First-principles data

Calculations on Na$_{2}$CdCl$_{4}$ (Cmmm) with PBEsol yield an E$_{f}$ of -1.54 eV atom⁻¹.
With PET-OMat-S (machine-learned potential), we obtain for a (001)-oriented BaNiGa$_{2}$ surface (Cmcm) (7.1 Å film) a surface energy σ of 0.65 J m-2.